compound  space group  method  formation energy [eV per atom]
Ag4CaBi2  R-3m  r2SCAN+D3(BJ)  -0.21